Crystal & Symmetry & System & Functional & Result & experiment \\
\hline
Fe3Co & P4/mmm & - & r2SCAN, from the optical spectrum & plasma frequency of the conduction electrons 6.31 eV & - \\
monoclinic ScCrSbO₆ & Cc, no. 9 & - & r2SCAN+U & volumetric mass density 5.21 g/cm^3; decomposition energy (negative if stable) 71 meV atom⁻¹ & - \\
orthorhombic Na₃Ca₂Cl₇ & Cmc2₁, no. 36 & - & r²SCAN & E_form -2.40 eV atom⁻¹ & - \\
orthorhombic ZnSiAsP & I2₁2₁2₁, no. 24 & - & a thermal average over PBEsol's bands (fitted to HSE06's, with spin-orbit coupling) & HSE06 conductivity effective mass of electrons 0.413 m0 & - \\
orthorhombic ZrTa₂B₄ & Immm, no. 71 & - & r²SCAN & bulk modulus K 278 GPa & - \\
monoclinic MnSiO₃ & C2/c, no. 15 & - & r2SCAN+U & E_form -2.71 eV atom⁻¹ & MnSiO3 (amorphous): formation enthalpy -307.2 kcal/mol, or -2.664 eV/atom (298 K, glassy) \\
(101)-oriented MnP-type ZrTe surface & Pnma, no. 62 & - & r²SCAN & surface formation energy 0.72 J/m² & - \\
Co5Si2B & I4/mcm & - & r²SCAN & atomic volume 9.9 Å3/atom & - \\
triclinic Li₆V₂O₇ & P1̄, no. 2 & - & r²SCAN & E_form -2.42 eV atom⁻¹ & - \\
orthorhombic Ca₃VN₃ & Cmcm, no. 63 & - & HSE06, on the structure from r2SCAN & ε_∞ (HSE06) 6.33 & - \\
RhAs2 & P21/c & - & HSE06 & lattice contribution to the thermal conductivity at room temperature, maximum over all directions (Boltzmann transport, HSE06) 35.93 W/(m K) & - \\
tetragonal Hf₃Si₂ & P4/mbm, no. 127 & - & r²SCAN & net magnetization 0.00 μB per atom & - \\
hexagonal PdTe & - & - & r2SCAN+rVV10 & elastic shear modulus 21 GPa; modulus of elasticity 60 GPa & - \\
GaSbO4 & Cmmm & - & r2SCANh & electronic contribution to the dielectric constant 3.87; lowest zone-center optical phonon frequency 145 cm⁻¹; wavenumber of the highest vibrational mode at the Brillouin zone center with TO–LO splitting 819 cm⁻¹ & - \\
Li3Ni5O10 & P1 & - & r2SCANh & theoretical min. direct gap 1.48 eV; volumetric mass density 4.82 g/cm^3; decomposition energy (negative if stable) 42 meV atom⁻¹ & - \\
Li2B2S5 & C2/c & - & r2SCAN+rVV10 & volumetric mass density 2.38 g/cm^3; decomposition energy (negative if stable) -20 meV atom⁻¹; cohesive energy 4.32 eV atom⁻¹ & - \\
orthorhombic K₂AuBi & Cmcm, no. 63 & - & rev-vdW-DF2 & volumetric mass density 5.77 g/cm^3; decomposition energy (negative if stable) -27 meV atom⁻¹ & - \\
Y2CH2 & P-3m1 & - & r²SCAN & width of the hyperbolic energy window 0.00 eV; CIE 1976 a,b chroma 11; L* value 61; color coordinate a* 4; b* 10; solar absorptance of a flat surface 69 % & - \\
HfSi2O6 & C2/c & - & HSE06 & theoretical min. direct gap 7.48 eV; volumetric mass density 4.78 g/cm^3; decomposition energy (negative if stable) 44 meV atom⁻¹ & - \\
tetragonal AgCd₂AlTe₄ & I4̄2m, no. 121 & - & HSE06+D3 & net magnetization 0.00 μB per atom & - \\
tetragonal Ba₂NbO₄ & I4/mmm, no. 139 & - & r2SCAN, with independent particles & extinction coefficient k of the film at 193 nm 0.77; refractive index n of the film at 193 nm 2.02 & - \\
trigonal CaCd₂As₂ & P3̄m1, no. 164 & - & r²SCAN & E_form -0.75 eV atom⁻¹ & - \\
GaAlSb2 & R3m & - & r²SCAN & bulk modulus K 55 GPa & - \\
tetragonal NiTiTeO₆ & P4₂nm, no. 102 & temperature: 300, grain: 50 & Boltzmann equation in the hybrid HSE06 & average phonon broadening relative to mode frequency at room temperature from the BTE with the HSE06 hybrid functional 1.30 %; κ_C/(κ_P + κ_C) at room temperature (phonon BTE, HSE06) 2.77 % & - \\